First-principles data

When scandium and vanadium co-doped tetragonal-phase HfO2 (P42/nmc), at 9.38% and 9.38% of cation sites, respectively (fully relaxed Hf26Sc3V3O64 supercell, one special quasi-random structure) is calculated with GGA-PBEsol (remark: not checked against measurements; the tetragonal cell is distorted, and is tetragonal only on average; the cell is held, and may deform if free), the average ion-clamped dielectric constant ε∞ is 5.41.
When HCl on the (101) face of Al/Cu-terminated θ-CuAl2 is calculated with detailed balance with unit sticking on rev-vdW-DF2 (remark: this method missed its lab check on binding energies), the log10 of the desorption rate constant in s⁻¹ at 200 °C is 11.5, the log10 of the desorption rate constant in s⁻¹ at 300 °C is 11.9 and the log10 of the desorption rate constant in s⁻¹ at 400 °C is 12.1.
We ran r2SCAN+rVV10 with HSE06 band edges on substitutional tellurium on the sulfur site in wurtzite CdS (at the chemical-potential limit giving the lowest formation energy, Δμ(Te) = 0 eV, Δμ(S) = -0.54 eV (elemental references)) (remark: not checked against measurements) and found that its E_f(q = +2, EF = E_VBM) is 0.43 eV, its E_f(q = 0, EF = E_VBM) is 0.25 eV and its defect formation enthalpy with the Fermi energy at midgap is 0.25 eV.
We ran r2SCAN on r2SCAN+rVV10 geometries on a surface O atom (bonded to H and Hf, and to Mo of the adsorbate; 0.1 Å below the adsorbate-free surface's top heavy atom; one of 2 alike) beside intact adsorbed Mo(NMe2)4 on amorphous HfO2 surface at a coverage of 6.7 OH per nm² (0.84 nm⁻² coverage) (remark: one small patch, and a learned potential made the glass; a lower magnetic state wasn't used; at best metastable, as a reacted form is lower) and found that its Bader effective charge of oxygen in the ground state is -1.31 e and its QTAIM charge of O in the presence of the core hole, including the hole's charge is -0.82 e.
We ran HSE on Co on Hf's site in HfSiO4 (space group I41/amd) (charge -1, spin 2, about C2v symmetry, nucleus: Co with 6 O at 2.03 to 2.12 Å, part of the defect and with the most spin) (remark: not checked against measurements) and found that its e²Qq/h (⁵⁹Co) is 216 MHz and its asymmetry parameter η is 0.27.
When the oxygen vacancy with added NH near the interface of amorphous HfO2 on monolayer WS2 (in the amorphous HfO2, 1.1 Å away from interface 1) is calculated with HSE06+D3(BJ) (remark: one site in one model), the net spin magnetic moment in charge state +1 is 1 Bohr magnetons and the maximum Hirshfeld spin moment on a single atom (N), charge state +1 is 0.70 Bohr magnetons.
We ran RPBE on r2SCAN geometries on substitutional scandium on the nickel site in Ni3Si (space group #221) (chemical potentials bounded by the elemental phases or spontaneous vacancy formation, competing compounds not considered) (remark: not checked against measurements) and found that its solution energy of Sc under Ni-rich conditions, relative to bulk Sc is 0.34 eV and its solution energy of Sc under Si-rich conditions, relative to bulk Sc is -0.23 eV.
When the Ti-O bond-breaking step in wet etching of TiO2 (modeled by the Ti(OH)2F-OTi(OH)3 cluster) by liquid water (3 extra explicit H2O, pure water, hydrolysis reaction) is calculated with ωB97M-V/C-PCM//B3LYP-D4 (remark: this method missed its lab check; the change with temperature is unreliable; the metal has fewer neighbors than in many solids, so may react far more easily than its film; the metal may hold too few waters; ωB97M-V's barriers on metals are below measured ones; forms with a further bridge, which can be much lower, were left out), the lg(k/s⁻¹) per bond from Eyring theory in pure H2O at 80 °C is 3.9.
We ran r²SCAN on Ru (space group #225) (isotropic in-plane tensile strain, (111) orientation, out-of-plane lattice spacing optimized) (remark: run without spin, though a magnetic state lies lower at the highest stress; past the first instability in r2SCAN) and found that its average in-plane true stress at 4% biaxial strain is 24.3 GPa, its average in-plane true stress at 6% biaxial strain is 32.3 GPa, its average in-plane true stress at 8% biaxial strain is 38.0 GPa, its average in-plane true stress at 10% biaxial strain is 41.9 GPa, its average in-plane true stress at 12% biaxial strain is 44.0 GPa and its average in-plane true stress at 14% biaxial strain is 44.3 GPa.
When interstitial O in non-crystalline InGaZnO4 (at a site where it rests at charge 0 as a peroxide ion, with O bonded to Ga at 1.85 Å, In at 2.28 Å, In at 2.29 Å, and O bonded to Zn at 1.96 Å, In at 2.22 Å, Fermi level at the conduction band minimum, against ½O2) is calculated with HISS (remark: a learned potential made the glass; not checked against measurements, and a related check on crystals missed; one site in one model; a lower form exists), the E^f (q = -2) is -1.84 eV.
We ran r²SCAN on the 12 O atoms (those within 4 Å of the defect) at an O vacancy (charge 0; the missing O was bonded to 4 In; nearest metals In at 1.7 Å, In at 2.3 Å, In at 2.6 Å, In at 2.7 Å and Ga at 2.9 Å) in amorphous In-Ga oxide (In:Ga = 3:1) (remark: not checked against measurements; a learned potential made the glass; it may ionize in a larger cell) and found that its initial-state contribution to the mean oxygen 1s binding-energy shift from the same atoms in the absence of the defect is 0.00 eV.
We ran HSE06 on r2SCAN geometries on Pb-doped InGaZnO4 (R3m, 11.1% of Zn sites substituted, 1.4×10²¹ cm⁻³) (Ga/Zn layer-ordered crystal, periodic neutral dopants, pristine r2SCAN cell, no SOC) (remark: not checked against measurements) and found that its conduction band velocity normalized to the undoped band's at the level one electron per dopant would reach (corrected for the dopant array's band folding) is 0.91, its retained spectral weight (unfolded conduction band, at the level for 1 electron/dopant) is 84 %, its lead admixture in the conduction band at the level reached if each dopant gave one electron is 3.0 % and its percentage contribution of the replaced atom to the undoped conduction band, at the level it would fill to if each dopant gave one electron is 0.9 %.
When a Zn atom (neighbours O at 1.87 and 1.91 Å; H at 1.66 Å; nearest metal Zn at 2.78 Å; 1.66 Å from the defect) at an O vacancy holding one H (charge 0; as H on metal; the missing O was bonded to 1 In and 2 Zn; nearest metals Zn at 1.8 Å, Zn at 1.9 Å, In at 2.7 Å, Zn at 3.2 Å and Zn at 3.7 Å) in a-InZnO (In:Zn = 1:1) is calculated with r²SCAN (remark: a learned potential made the glass; this form is never the stable one in HSE06), the s-like net spin within the atom's PAW radius is 0.000 electrons, the p component of the local spin magnetization in the PAW sphere is 0.012 electrons and the d spin density integrated over the atom's PAW sphere is 0.012 electrons.
We ran LDA on r2SCAN+rVV10 geometries on a shorted capacitor of polar (Pca21) ZrO2 (001) on Ti-ended TiN(111) and under Mo(110) (8 cation planes thick, rock-salt TiN and bcc Mo strained to fit the film, abrupt single-domain model, polarization counted from cubic fluorite, at the bottom electrode) (remark: the same calculation in r2SCAN+rVV10 missed its lab check; a band edge is near the Fermi level in r2SCAN+rVV10, so carriers may spill into the film; electrons in the film probably pin an interface's barrier; includes any change in the interface's bonding) and found that its electron barrier with polarization pointing away from the electrode minus that with it pointing toward the electrode is 0.51 eV.
When H3PO4-mediated Si–O bond scission in aqueous Si(OH)3-OHf(OH)3 (a molecular model of hafnium silicate) (associative pathway, 3 additional explicit waters, etchant concentration 1 mol/L) is calculated with LC-ωPBE-D3(BJ)/SMD//B3LYP-D4 (remark: this method missed its lab check; includes the metal's uptake of water; the metal may hold too few waters; forms with a further bridge, which can be much lower, were left out), the ΔG(separated reactants → reactant complex) at 25 °C is -72.9 kJ mol⁻¹, the Gibbs free energy difference ΔG at 25 °C of transition state 1 (Si-O formation accompanied by H transfer) with respect to the sum of the isolated reactants is -17.3 kJ mol⁻¹, the Gibbs free energy of the first intermediate (adduct) relative to the separated reactants at 25 °C is -20.1 kJ mol⁻¹, the ΔG‡(TS2, H transfer) measured from the separated reactants at 25 °C is -5.4 kJ mol⁻¹, the ΔG of the second intermediate vs. separated reactants (adduct, 25 °C) is -6.8 kJ mol⁻¹ and the Gibbs free energy change for forming the third intermediate (adduct) from the isolated reactants at 25 °C is -15.0 kJ mol⁻¹.
When Ti solute at the fcc Al Σ3 (111)[1-10] STGB (coherent twin) (occupying Al lattice sites, 2.89 solutes per nm²) is calculated with r2SCAN + Landauer transport (remark: this method missed its lab check on pure metals' clean boundaries; the solute hardly binds there; the solute's site lies off the boundary plane; may not be converged), the solute-induced increase in specific grain boundary resistance is 0.332 fΩ m², the RA is 0.468 fΩ m², the mean electron reflection probability is 39.6 % and the G/A (Landauer) is 0.8454 ×10¹⁵ S/m².